First-principles data

* Br4CsF4KRb2 (Amm2, orthorhombic): HSE12s (remark: doubtful: it includes the strain energy of another functional's geometry) enthalpy of mixing ΔH_mix from the I4mm end members CsRbBr2F2 and KRbBr2F2 7.276 meV/atom